Simulation summary

When the Mg-Rh-Ga compound Mg4RhGa3 [Pmm2, No. 25] is calculated with DFT (r2SCAN), the crystal density is 4.74 g cm⁻³, the ΔE vs. competing phases is 68 meV atom⁻¹, the cohesive energy per atom is 2.89 eV atom⁻¹ and the DOS at EF is 0.35 per eV per atom.